Calculated properties

Crystal	Case	Theory	Remark	Areal density of contacts from the film's Sc to the electrode's Nb [per nm²]	Shortest length of contacts from the film's Sc to the electrode's Nb [Å]	Mean length of contacts from the film's Sc to the electrode's Nb [Å]
wurtzite Al₀.₆₇Sc₀.₃₃N(0001) capacitor with short-circuited Nb(110) electrodes	8 cation planes thick, ordered alloy with zigzag chains of the rarer cation, bcc Nb strained to fit the film, abrupt single-domain model, at the interface that the polarization points away from	r2SCAN+rVV10	not checked against measurements; the electrode is strained by up to 5.1%	12.1	2.88	3.13